Simulation summary

formula  symmetry  method  remark  electronic density of states near the Fermi level (within about 0.4 eV) [states/eV per atom]
Ru₄Zn₃NiP₄  P4̄3m  r2SCAN meta-GGA  doubtful  0.518